First-principles data

Calculations on CsZnIrCl6 in P312 with HSE06 (remark: doubtful) yield an electron band mass of 4.79 m0.